wurtzite AlN [P63mc], B on Al's site next to Be on Al's site, charge 0, spin 1/2, about C1 symmetry, nucleus: N with 4 Al at 1.87 to 1.90 Å, 2.93 Å from the atom with the most spin; HSE; ¹⁴N principal hyperfine coupling constant (smallest in magnitude) 0.47 MHz; intermediate-magnitude principal value of the ¹⁴N hyperfine tensor 0.47 MHz; largest-magnitude principal value of the ¹⁴N hyperfine tensor 4.78 MHz; core spin-polarisation contribution to the ¹⁴N Fermi contact term -1.26 MHz